La16MnO16S8Se3 in Fmm2 by HSE06 => theoretical direct band gap 2.44 eV
Bi4MgTe7 in P-3m1 by HSE06 => theoretical direct band gap 0.99 eV, theoretical band gap with SOC 0.08 eV